Crystal  Symmetry  Case  Theory  Remark  Result  measured
SiC7  P-43m, No. 215  +0.8% biaxial strain in the (001) plane  DFT-PBE  -  lowest optical phonon at the zone centre (negative if imaginary) 524.1 cm⁻¹  -
Cu3Au-type Ir3Ta  -  -  DFT (LDA)  -  lowest optical phonon at the zone centre (negative if imaginary) 134.1 cm⁻¹  -
Hf3Ge3N8  R3, No. 146  -  SevenNet-0 (machine-learned potential)  -  lowest optical phonon at the zone centre (negative if imaginary) 75.89 cm⁻¹  -
TaAs2 (tantalum diarsenide)  I4/mmm, No. 139  -  PBE+D3(BJ)  -  lowest optical phonon at the zone centre (negative if imaginary) 169.0 cm⁻¹  -
MgS2  R-3m  +4.5% shear strain between [0001] and [1-100]  DFT-PBEsol  -  lowest optical phonon at the zone centre (negative if imaginary) 154.0 cm⁻¹  -
PdNi3  Fm-3m, No. 225  -  MACE-MPA-0 (machine-learned potential)  -  lowest optical phonon at the zone centre (negative if imaginary) 157.1 cm⁻¹  -
In2SbBi  P4mm, No. 99  at 6 GPa  vdW-DF2  -  lowest optical phonon at the zone centre (negative if imaginary) 33.31 cm⁻¹  -
ordered Cd0.5Hg0.5S0.5Se0.5  P3m1, No. 156  -0.8% uniaxial strain along [0001]  PBEsol+D3  -  lowest optical phonon at the zone centre (negative if imaginary) 29.01 cm⁻¹  -
Na2ZnTaO4  P-6m2  -  SevenNet-l3i5 (machine-learned potential)  -  lowest optical phonon at the zone centre (negative if imaginary) 36.66 cm⁻¹  -
AlIn2Cu3O6  C2/m, No. 12  -  AM05  -  lowest optical phonon at the zone centre (negative if imaginary) 74.12 cm⁻¹  -
GaTlPAs  R3m, No. 160  on the lattice of InGaPAs  DFT-PBEsol  -  lowest optical phonon at the zone centre (negative if imaginary) 40.76 cm⁻¹  -
VTaO5  Pmn2_1, No. 31  +1.6% biaxial strain in the (010) plane  PET-OMAD-S+D3(BJ) (machine-learned potential)  -  lowest optical phonon at the zone centre (negative if imaginary) 10.26 cm⁻¹  -
ordered InP0.25As0.75  Pmm2, No. 25  -  PET-OMat-S (machine-learned potential)  -  lowest optical phonon at the zone centre (negative if imaginary) 49.63 cm⁻¹  -
CuAgAl2  P-6m2, No. 187  -  EAM (force field)  doubtful: it relaxed to a cell whose proportions differ from the given one's by over 8%  lowest optical phonon at the zone centre (negative if imaginary) 55.58 cm⁻¹  -
delta′-niobium mononitride  -  +1% biaxial strain in the (0001) plane  DFT-PBE  -  lowest optical phonon at the zone centre (negative if imaginary) 157.0 cm⁻¹  -
ordered Mo0.5W0.5O3  P4/mmm, No. 123  +1.5% biaxial strain in the (001) plane, other dimensions held  DFT-PBE  -  lowest optical phonon at the zone centre (negative if imaginary) -427.6 cm⁻¹  -
ordered InOBr0.5I0.5  P4mm, No. 99  -  PBE+D3  -  lowest optical phonon at the zone centre (negative if imaginary) -72.85 cm⁻¹  -
calcite-type aluminum orthoborate  -  -1.5% biaxial strain in the (0001) plane  DFT-PBEsol  -  lowest optical phonon at the zone centre (negative if imaginary) 312.0 cm⁻¹; mean electronic relative permittivity 3.231; long-wavelength refractive index (mean over directions) 1.797; birefringence (extraordinary less ordinary index) -0.069  -
GaBP2  P-4m2, No. 115  -  DFT-r2SCAN  -  lowest optical phonon at the zone centre (negative if imaginary) 176.6 cm⁻¹  -
MgTeO4  Cmcm, No. 63  -  DFT-PBEsol  -  lowest optical phonon at the zone centre (negative if imaginary) 87.99 cm⁻¹; mean electronic relative permittivity 3.611; long-wavelength refractive index (mean over directions) 1.900  -
TiO2  P42/mnm  on the lattice of GeO2  DFT-PBEsol  -  lowest optical phonon at the zone centre (negative if imaginary) -72.34 cm⁻¹; mean electronic relative permittivity 7.857; long-wavelength refractive index (mean over directions) 2.803  unstrained TiO2 (rutile, P42/mnm): electronic permittivity 7, refractive index 2.616 (at 589 nm, lower of two principal indices)
wurtzite magnesia  P6_3mc, No. 186  +1.5% biaxial strain in the (11-20) plane  MACE-MPA-0 (machine-learned potential)  -  lowest optical phonon at the zone centre (negative if imaginary) 172.2 cm⁻¹  -
rock-salt barium sulphide  Fm-3m, No. 225  +1.5% biaxial strain in the (001) plane  DFT-PBEsol  -  lowest optical phonon at the zone centre (negative if imaginary) 128.3 cm⁻¹; mean electronic relative permittivity 4.992  unstrained BaS (rock-salt, Fm-3m): electronic permittivity 4.64
GaSe (gallium(II) selenide)  -  sheet, +1.5% uniaxial strain in its plane, at right angles to a shortest lattice vector  r2SCAN+D3(BJ)-ATM  -  lowest optical phonon at the zone centre (negative if imaginary) 57.44 cm⁻¹  -
HfTi3O8  Immm  +0.75% biaxial strain in the (001) plane  DFT-PBEsol  -  lowest optical phonon at the zone centre (negative if imaginary) -93.99 cm⁻¹; mean electronic relative permittivity 7.083; long-wavelength refractive index (mean over directions) 2.662  -
trigonal Te  P3121  +3% shear strain between [1-100] and [0001]  PBE+D3(BJ)  -  lowest optical phonon at the zone centre (negative if imaginary) 80.33 cm⁻¹  -
AlZrCN  P4/mmm  -0.75% biaxial strain in the (001) plane  DFT-PBE  -  lowest optical phonon at the zone centre (negative if imaginary) -70.86 cm⁻¹  -
ordered In0.75Ga0.25  Cmmm, No. 65  at 1 GPa  PET-OMat-S (machine-learned potential)  -  lowest optical phonon at the zone centre (negative if imaginary) 31.68 cm⁻¹  -
ordered Ga0.75Al0.25  I4/mmm, No. 139  -  DFT (LDA)  -  lowest optical phonon at the zone centre (negative if imaginary) 64.95 cm⁻¹  -
CrCd2O4  I4/mmm, No. 139  -  PET-OMat-S (machine-learned potential)  -  lowest optical phonon at the zone centre (negative if imaginary) -75.65 cm⁻¹  -
SnGeSeTe  Pmm2  -  DFT-PBE  -  lowest optical phonon at the zone centre (negative if imaginary) 31.57 cm⁻¹  -
K2PtCl6-type potassium hexachlorotitanate  -  -  DFT-PBE  -  lowest optical phonon at the zone centre (negative if imaginary) -32.72 cm⁻¹; mean electronic relative permittivity 3.203; long-wavelength refractive index (mean over directions) 1.790; birefringence (extraordinary less ordinary index) 0.000  -